Crystal; Theory; Remark; Valence offset (film less substrate) [eV]; Conduction offset (film less substrate) [eV]
LaScO3(100)/CuGaSe2(110); r²SCAN+rVV10 with HSE06 band edges; -; -2.56; 1.91
R-3m NaRhO2(10-14) on Pn-3m SiC2N4(100); r²SCAN+rVV10 with HSE06 band edges; -; 2.00; -0.317
RbCaF3(110)/CuGaSe2(110); r²SCAN+rVV10 with HSE06 band edges; -; -5.49; 1.87
SnSe2(0001)/PtS(101); r²SCAN+rVV10 with HSE06 band edges; -; -0.239; -0.537
CaZrO3(100)/InBr(110); r²SCAN+rVV10 with HSE06 band edges; -; -3.36; 0.970
BeS(100)/OsSb2(101); r²SCAN+rVV10 with HSE06 band edges; -; -0.770; 2.42
PbS(110)/ZrSiO4(100); r²SCAN+rVV10 with HSE06 band edges; -; 3.56; -2.49
GaAs(110)/CrN(100); r²SCAN+rVV10 with HSE06 band edges; -; 0.275; -0.0378
SrBi2O4(100)/YAlO3(001); r²SCAN+rVV10 with HSE06 band edges; -; 0.595; -3.23
CuAlTe2(103)/NiBr2(0001), coincidence cell 2; r²SCAN+rVV10 with HSE06 band edges; -; 1.42; 0.247
AlPO4(0001)/ZnPtF6(01-12), coincidence cell 2; r²SCAN+rVV10 with HSE06 band edges; -; 1.63; 5.21
SrSb2O6(11-20)/NiF2(101); r²SCAN+rVV10 with HSE06 band edges; -; -0.972; -2.11
PbO(100)/CaMg2Sb2(0001), coincidence cell 2; r²SCAN+rVV10 with HSE06 band edges; -; -1.89; -0.161
CeO2(111)/Ag3PS4(010); r²SCAN+rVV10 with HSE06 band edges; -; -1.87; -0.690
cubic CuI(110)/BaSnO3(100), coincidence cell 3; r²SCAN+rVV10 with HSE06 band edges; -; 2.36; 2.33
BaSe(100)/TlInS2(0001); r²SCAN+rVV10 with HSE06 band edges; -; -0.585; 1.30
Hf2N2S(01-11)/TiO2(100) (P42/mnm); r²SCAN+rVV10 with HSE06 band edges; -; 2.67; 1.04
SiS2(010)/AlInP2(001) [zincblende (100)]; r²SCAN+rVV10 with HSE06 band edges; -; -2.38; -0.691
Ca2Ge(011)/Ta3N5(001); r²SCAN+rVV10 with HSE06 band edges; -; 2.35; 0.805
rhombohedral Al2O3(0001)/AlAs(110), coincidence cell 2; r²SCAN+rVV10 with HSE06 band edges; -; -2.23; 3.99
ScNiSb(110)/Ca2PI(10-14); r²SCAN+rVV10 with HSE06 band edges; -; 1.51; -0.459
R-3m RbSmSe2(10-11) on F-43m GaAs(110); r²SCAN+rVV10 with HSE06 band edges; 4f levels left out; -0.120; 1.09
LaOCl(001)/CaHBr(001); r²SCAN+rVV10 with HSE06 band edges; -; -0.482; -0.0339
I-42d CuInS2(101) on F-43m ZnTe(110); r²SCAN+rVV10 with HSE06 band edges; -; -0.199; -1.04